Task: estimate the r2SCAN result for copper on the niobium site (Cu_Nb) in trigonal niobium(II) sulfide (No. 156) (1 in 18).
Answer: unit-cell edge length a 3.299 Å, c 3.318 Å, mean dopant-site bond length (CN = 6) 2.532 Å and ΔV/V (per-atom volumes) 0.070 %

Task: estimate the PBEsol result for tantalum on the molybdenum site (Ta_Mo) (site 1 of 2) in tetragonal gadolinium molybdate (1 in 6).
Answer: unit-cell edge length a 7.416 Å, c 10.71 Å, mean dopant-site bond length (CN = 4) 1.845 Å and ΔV/V (per-atom volumes) 0.795 %

Q: What does r2SCAN give for Ge substituting for N in AlN (Fm-3m) (1 in 27)?
A: The unit-cell edge length a is 4.093 Å, the mean dopant-site bond length (CN = 6) is 2.225 Å and the ΔV/V (per-atom volumes) is 4.467 %.

Task: estimate the r2SCAN result for Ba2ScTiO6 (Fm-3m).
Answer: unit-cell edge length a 8.170 Å, mass density 5.645 g/cm³, average nearest-neighbor distance ⟨dNN⟩ 2.170 Å and average distance from Ba to its 12 nearest neighbors 2.889 Å

Q: What does r2SCAN give for sodium on the calcium site (Na_Ca) (11-fold site) in rhombohedral Ca2Pd3Sn2 (No. 160) (25% Na)?
A: The unit-cell edge length a is 4.721 Å, the c is 22.72 Å, the mean dopant-site bond length (CN = 11) is 3.106 Å and the ΔV/V (per-atom volumes) is -2.169 %.

Q: What does r2SCAN give for LaTaGe (P4/nmm)?
A: The unit-cell edge length a is 4.079 Å and the c is 8.447 Å.

Task: estimate the r2SCAN+rVV10 result for cadmium on the antimony site (Cd_Sb) (site 1 of 2) in rhombohedral GST-124 (No. 160) (1 in 8).
Answer: unit-cell edge length a 4.209 Å, c 42.37 Å, mean dopant-site bond length (CN = 6) 3.014 Å and ΔV/V (per-atom volumes) -1.850 %

Task: estimate the r2SCAN result for Pd8InSn2 (Immm).
Answer: unit-cell edge length a 4.132 Å, b 7.331 Å and c 12.20 Å

Q: What does rev-vdW-DF2 give for rhombohedral Bi2CaO4 (No. 166)?
A: The unit-cell edge length a is 3.948 Å, the c is 28.97 Å, the mass density is 6.651 g/cm³, the average nearest-neighbor distance ⟨dNN⟩ is 2.169 Å and the average spacing between neighboring layers is 9.656 Å.

Q: What does r2SCAN give for platinum on the palladium site (Pt_Pd) (9-fold site) in pašavaite (Pb2Pd3Te2) (1 in 12)?
A: The unit-cell edge length a is 6.007 Å, the b is 8.650 Å, the c is 6.623 Å, the mean dopant-site bond length (CN = 9) is 2.868 Å and the ΔV/V (per-atom volumes) is 0.425 %.

Task: estimate the PBEsol result for rhombohedral Br6LiNaSn2 (No. 146).
Answer: unit-cell edge length a 7.329 Å and c 19.55 Å

Q: What does r2SCAN give for Mo2Ir5Pt (Amm2)?
A: The unit-cell edge length a is 4.406 Å, the b is 5.525 Å and the c is 9.537 Å.

Task: estimate the r2SCAN result for lithium on the zinc site (Li_Zn) (site 2 of 2) in triclinic CdHg2Te5Zn2 (No. 1) (1 in 6).
Answer: unit-cell edge length a 4.516 Å, b 4.516 Å, c 18.60 Å, mean dopant-site bond length (CN = 4) 2.764 Å and ΔV/V (per-atom volumes) -0.044 %

Task: estimate the r2SCAN result for niobium on the rhodium site (Nb_Rh) in tetragonal RhSn2 (No. 140) (1 in 8).
Answer: unit-cell edge length a 6.518 Å, c 5.668 Å, mean dopant-site bond length (CN = 10) 2.868 Å and ΔV/V (per-atom volumes) 1.871 %

Q: What does r2SCAN give for tetragonal Co2Ge2Lu (No. 139)?
A: The unit-cell edge length a is 3.878 Å, the c is 9.989 Å, the mass density is 9.686 g/cm³, the average nearest-neighbor distance ⟨dNN⟩ is 2.444 Å and the minimum nearest-neighbour distance is 2.301 Å.

Task: estimate the r2SCAN result for beryllium on the silicon site (Be_Si) in Mn5Si3-type Si3Y5 (1 in 18).
Answer: unit-cell edge length a 8.445 Å, c 6.420 Å, mean dopant-site bond length (CN = 11) 3.186 Å and ΔV/V (per-atom volumes) 0.059 %